Q: What does r²SCAN+rVV10 give for hydroxylated β-Ga$_2$O$_3$(010) (5.8 terminal and 5.8 bridging OH/nm²) after adsorption of 0.7 HF/nm² (1.37 nm² slab cell) (remark: from a provisional projection)?
A: The mean H-O ICOHP for added H bonded to 1 O is -9.25 eV and the average H–O ICOBI of added H atoms coordinated to 1 O is 0.76.

Task: estimate the ωB97M-V//ωB97X-D3(BJ) result for gaseous BH(SiH3) (name: hydrido(silyl)boron) (remark: not checked against measurements).
Answer: electron affinity (adiabatic) 1.02 eV

Q: What does r2SCAN meta-GGA give for C diffusing interstitially in quartz-type GeO$_2$ (path: the lowest for long-range travel along one line, charge 0) (remark: not checked against measurements)?
A: The E$_m$ is 2.82 eV.

Q: What does transition-state theory on optB88-vdW//r²SCAN+rVV10 give for the reaction triazole → C2H2N3* + H* (by C-H scission; triazole = 1,2,4-triazole) on bare (0001) face of ruthenium (A = 1.01 nm², P = 10 Pa) (remark: r2SCAN+rVV10 missed its lab check on sticking probabilities)?
A: The Arrhenius E$_a$ of the reaction from the adsorbed state at 250 °C is 0.18 eV, the log k (base 10, k in s⁻¹) for the surface reaction from the adsorbed state at 250 °C is 11.9, the log10(k$_{rev}$/s⁻¹) at 250 °C is 2.8 and the log10 of the reaction probability at 250 °C is 0.0.

Task: estimate the scalar-relativistic Hartree-Fock result for the isolated neutral Xe–Tl diatomic system (different orbitals for different spins, lowest state found) (remark: unlike r2SCAN's).
Answer: net number of unpaired electrons at 0.45 Å 3 and net number of unpaired electrons at 0.7 Å 5

Task: estimate the HSE06 (partly with r²SCAN force constants) + T-matrix and Boltzmann transport result for C$_\text{B}$ in c-BN ([defect] = 1×10²⁰ cm⁻³, q = +1, ignoring scattering from mobile carriers) (remark: the same calculation in r2SCAN missed its lab check on dopants that give free carriers; the defect's scattering is probably a little low).
Answer: k$_L$ (T = 300 K, boundary scattering length 20 nm) 67.8 W m-1 K-1, k$_L$ (T = 300 K, boundary scattering length 100 nm) 215 W m-1 K-1 and k$_L$ (T = 300 K, boundary scattering length 1000 nm) 540 W m-1 K-1

Task: estimate the HSE06 on r²SCAN geometries result for a Zn atom (bonded to 4 O at 1.87 to 2.19 Å) (the higher in coupling of 2 such) in amorphous InGaZnO$_4$ (undefected host, quenched structure no. 2) (remark: such values missed their lab check; a learned potential made the glass).
Answer: ⁶⁷Zn C_Q 34.4 MHz

Task: estimate the r²SCAN+rVV10//rev-vdW-DF2 result for the reaction H2* → 2 H* on Si-terminated CoSi2(111) precovered with 8.1 Cl per nm² (1.12 nm² cell) (remark: the same calculation in rev-vdW-DF2 missed its lab check on clean surfaces' barriers; the surface itself rearranges; the clean surface was searched harder than the layer; DFT didn't follow the whole path; the clean surface's value is doubtful).
Answer: ΔE$_a$,app (covered − clean), with gas-phase reference states 0.66 eV

Task: estimate the r2SCAN meta-GGA result for a Zn atom (neighbours O at 1.97, 2.00, 2.09 and 2.19 Å; H at 1.82 Å; nearest metal In at 3.02 Å; 1.82 Å from the defect) at an O vacancy holding two H (charge 0; as two H on metals; the missing O was bonded to 1 In and 3 Zn; nearest metals Zn at 1.9 Å, Zn at 1.9 Å, In at 2.1 Å, Zn at 2.2 Å and In at 3.6 Å) in a-InGaZnO (In:Ga:Zn = 5:1:6) (remark: not checked against measurements; a learned potential made the glass; with the core hole its sign may differ).
Answer: Zn 1s BE shift (initial state only) vs. mean Zn BE of the defect-free film 0.09 eV and initial-state ΔBE(Zn 1s) vs. the same atom without the defect 0.39 eV

Q: What does PBE0-D3(BJ)//ωB97X-D3(BJ) give for the reactant complex of the gas-phase oxidative addition Ru(acac)2(CO) + NH3 → RuH(acac)2(NH2)(CO) (singlet; acac: acetylacetonate) (remark: not checked against measurements)?
A: The ΔH_298 with respect to the isolated reactants is -116.5 kJ/mol.

Q: What does PBE0-D3(BJ)/SMD//B3LYP-D4 with no outer waters and a literature proton hydration energy give for the aqueous half-reaction [VO(H2O)5]²⁺ + e⁻ ⇌ [V(OH)2(H2O)4]⁺ (remark: the same calculation in ωB97M-V/SMD missed its lab check; the method's mean absolute error on like measurements is 0.38 V)?
A: The standard electrode potential relative to the standard hydrogen electrode (SHE) is 0.47 V.

Q: What does r²SCAN+rVV10 give for a full inhibitor layer of aniline (bound by aniline → C6H6N* + H*) on Al$_2$O$_3$ (amorphous, bare surface) (1.11 nm² periodic slab, molecular surface concentration 2.7 nm⁻²) (remark: this method missed its lab check on layers' densities and losses; one patch of a glass that a learned potential made)?
A: The layer-averaged reaction energy per molecule is -1.53 eV and the reaction energy for re-adsorption of the most weakly bound molecule is -1.33 eV.

Q: What does RPBE on rescaled rev-vdW-DF2 geometries give for Sb in place of one Ru atom 4.3 Å below the Al-terminated RuAl(100) surface (remark: the same calculation in rev-vdW-DF2 missed its lab check on pure metals)?
A: The formation energy of substitutional Sb at the Ru site relative to SbH$_3$(g) − 3/2 H$_2$(g) and Ru(s) is 0.65 eV.

Q: What does DFT (PBEsol) give for the band of the antisymmetric N-H stretch of weakly hydrogen-bonded NH2 bonded to Al (6 modes per cell) on NH$_2$/H-terminated AlN(10$\bar{1}$0) (one NH$_2$ on each surface Al, one H on each surface N) (0.9 nm² per periodic cell) (remark: not checked against measurements)?
A: The infrared intensity per cell for polarization perpendicular to the surface is 4.2 km/mol.

Task: estimate the PBEsol + Kubo-Greenwood result for randomly placed Mo atoms on Hf sites in HfN (Fm$\bar{3}$m, cubic) (Hf-site fraction 6%, overall site fraction 2.9/100, no phonons, direction-averaged) (remark: not checked against measurements).
Answer: residual electrical resistivity 26.1 uOhm cm and concentration-normalised residual resistivity of the defects 9.0 μΩ cm per % of sites

Task: estimate the harmonic transition-state theory on rev-vdW-DF2 result for the reaction Al(CH3CH(CH2)CH3)2(CH2CHCH2)* → Al(CH3CH(CH2)CH3)2* + CH2CHCH2* on Al/Rh-terminated RhAl(110) (remark: this method missed its lab check on barriers; a bond is so stretched that an adsorbate may be little more than its pieces; the barrier may be far too high, as the path may not begin at the reactant's lowest pose; the path may not begin at the reactant's pose; no saddle was found on the path).
Answer: log10 k$_{fwd}$ (s⁻¹) at 200 °C 8.5, log10 k$_{fwd}$ (s⁻¹) at 300 °C 9.3 and log10 k$_{fwd}$ (s⁻¹) at 400 °C 9.9

Q: What does HSE06 ΔSCF on r²SCAN geometries give for the (Va$_\text{O}$–Na$_\text{Zn}$) defect complex in zincite (ZnO) (charge -1, atom: Zn with 3 O at 2.01 to 2.03 Å and 2 Zn at 2.72 to 2.73 Å, 1.7 Å from the defect) (remark: such values missed their lab check, which had only other elements)?
A: The ΔBE(Zn 2p) vs. defect-free bulk is -0.11 eV.

Q: What does RPBE give for Nb at the coincidence boundary between Mo (001) and TiN (001) (solute coverage 1 atom per 0.79 nm², 8:9 coincidence cell, 45° rotation, TiN strained -0.7% and -0.7%) (remark: not checked against measurements; an idealized interface, with no sites tried inside the TiN)?
A: The solute binding energy at the most stable site relative to a substitutional site in bulk Mo, negative if bound is -0.52 eV.

Q: What does r2SCAN meta-GGA give for Ga$_\text{Si}$ in β-Si$_3$N$_4$ (M$_{tot}$ = 1 μ_B at q = 0, M$_{tot}$ = 0 μ_B at q = -1) (remark: this method missed its lab check)?
A: The (1-/0) defect level above the top of the valence band is 0.21 eV and the (1-/0) defect level below the bottom of the conduction band is 4.78 eV.

Q: What does B2GP-PLYP-D3(BJ)//ωB97X-D3(BJ) give for the gas-phase ion-pair formation e⁻ + AuMe(PH3) → Au(PH3)⁺ + CH3⁻ + e⁻ (remark: not checked against measurements)?
A: The thermochemical reaction threshold ΔE(0 K) is 9.79 eV.

Q: What does scalar-relativistic Hartree-Fock give for the isolated neutral N–Pb diatomic system (pair energy minus the sum of the isolated-atom energies, lowest state found) (remark: not checked against measurements)?
A: The pair interaction energy at an interatomic distance of 0.2 Å is 9046.7 eV, the pair interaction energy at an interatomic distance of 0.25 Å is 5640.5 eV, the pair interaction energy at an interatomic distance of 0.3 Å is 3674.3 eV, the pair interaction energy at an interatomic distance of 0.35 Å is 2482.3 eV, the pair interaction energy at an interatomic distance of 0.4 Å is 1743.0 eV and the pair interaction energy at an interatomic distance of 0.45 Å is 1261.0 eV.

Task: estimate the transition-state theory on optB88-vdW//r²SCAN+rVV10 result for the reaction O-H* + PCl3 → O-PCl2* + HCl on dried amorphous SiO2, with strained, exposed Si and 1.4 free OH per nm² (1.45 nm² cell, gas at 10 Pa) (remark: r2SCAN+rVV10 missed its lab check on sticking probabilities; one patch of a glass that a learned potential made; the slab has a lower form; with estimated vibrations).
Answer: log k (base 10, k in s⁻¹) for the surface reaction from the adsorbed state at 250 °C -0.9

Q: What does r²SCAN on PBEsol geometries give for randomly placed Ti atoms on Si sites in TiSi (Pnma) (6.2 per 100 lattice sites, or 12% of the Si sites) (remark: run without spin, though such a defect may be magnetic)?
A: The N(E$_F$) is 0.58 states/(eV atom).

Q: What does transition-state theory with Eckart tunneling on ωB97M-V//ωB97X-D3(BJ) give for the homogeneous gas reaction CrO$_2$Cl$_2$ + H$_2$O → CrO(OH)$_2$Cl$_2$ (addition route) (remark: not checked against measurements; may be far slower at low pressure)?
A: The base-10 logarithm of the limiting high-pressure rate constant k$_∞$ in cm³ molecule⁻¹ s⁻¹ at 100 °C is -33.3, the base-10 logarithm of the limiting high-pressure rate constant k$_∞$ in cm³ molecule⁻¹ s⁻¹ at 200 °C is -29.2, the base-10 logarithm of the limiting high-pressure rate constant k$_∞$ in cm³ molecule⁻¹ s⁻¹ at 300 °C is -26.5 and the base-10 logarithm of the limiting high-pressure rate constant k$_∞$ in cm³ molecule⁻¹ s⁻¹ at 400 °C is -24.5.

Q: What does DD-RSH-CAM give for Fe$_\text{In}$ in wurtzite InN (remark: this method missed its lab check)?
A: The only stable charge state q is 0.00 e.

Q: What does HSE06 hybrid DFT give for a Ge vacancy near the interface of pseudomorphic Si0.75Ge0.25 on Si(001) (3.4 Å into the Si0.75Ge0.25 from interface 1, at a site bonded to 2 Ge + 2 Si) (remark: one site in one model; shallow levels aren't counted; includes a wider rearrangement of the stack)?
A: The stable defect charge at E$_F$ − E$_V$ = 0, with E$_V$ that of Si$_{0.75}$Ge$_{0.25}$ is 0.00 e and the q (E$_F$ at Si$_{0.75}$Ge$_{0.25}$ CBM) is -2 e.

Q: What does optB88-vdW//r²SCAN+rVV10 give for bis(cyclopentadienyl)dimethylhafnium adsorbed on m-ZrO$_2$($\bar{1}$11) hydroxylated with 4.5 bridging OH nm⁻² (in-plane cell area 1.33 nm²) (remark: not checked against measurements; includes a rearrangement of the surface)?
A: The energy of molecular adsorption, with negative values meaning bound is -1.14 eV.

Q: What does DFT-LDA give for monoclinic (P21/c) ZrO2 with Y on 6.25% of the cation sites and Nb on 6.25% of the cation sites (clamped to the polar phase's (001) plane at 0% biaxial strain, in its own lowest orientation, one quasi-random Zr28Y2Nb2O64 cell) (remark: not checked against measurements)?
A: The ε$_r$^S (static, mean) is 20.1, the static ε$_{zz}$ at fixed strain, z along the film normal, the long axis along z and the twofold axis normal to z is 16.4, the mean electronic dielectric constant is 5.38, the minimum principal static dielectric constant (clamped, constant strain) is 16.2, the intermediate principal value of the clamped static dielectric tensor is 21.5 and the largest principal static ε$_r$ at constant strain is 22.7.

Task: estimate the RPBE//rev-vdW-DF2 result for the reaction TiBr$_4$(g) + 4 SiH$_3$N(CH$_3$)$_2$(g) → TiSi$_2$(s) + 4 CH$_3$NCH$_2$(g) + 2 SiBr$_2$(g) + 8 H$_2$(g), per TiBr$_4$ consumed (remark: this method missed its lab check, putting depositions too far uphill).
Answer: reaction energy without zero-point or thermal corrections 7.68 eV, thermodynamic driving force as ΔG of reaction at 200 °C, each gas at 1 bar 1.20 eV, thermodynamic driving force as ΔG of reaction at 300 °C, each gas at 1 bar 0.07 eV and thermodynamic driving force as ΔG of reaction at 400 °C, each gas at 1 bar -1.08 eV

Q: What does LAK + Landauer transport give for Si at the Σ3 (112)[1-10] symmetric tilt grain boundary (coherent twin) in bcc Mo (substituting for Mo, 1.37 solute atoms per nm²) (remark: the same calculation in r2SCAN missed its lab check on pure metals' clean boundaries; may not be converged)?
A: The change in specific resistance relative to the clean grain boundary is 0.099 fΩ m², the RA is 0.776 fΩ m², the electron reflection coefficient R (mean) is 47.2 % and the Landauer conductance per unit area is 0.6086 ×10¹⁵ S/m².

Q: What does optB88-vdW//r²SCAN+rVV10 give for the reaction C6H13S* → C6H13* + S* at a full inhibitor layer of hexanethiol (bound by HexSH → C6H13S* + ½ H2; 6.1 per nm²) on bare W(110) (1.48 nm² cell) (remark: r2SCAN+rVV10 missed its lab check on layers' densities and losses; the products may lie far above their lowest places; the reference surface relaxed to a lower form)?
A: The E$_{rxn}$, adsorbed final state is -0.08 eV.

Task: estimate the r2SCAN meta-GGA result for the Ta-C pair (Ta on Cu's site and interstitial C) in Cu (Fm$\bar{3}$m, cubic) (108-site supercell, pair separation 4.10 Å, 1 common host neighbor, C coordinated by 6 Cu) (remark: not checked against measurements).
Answer: E$_b$ (positive if bound) 0.002 eV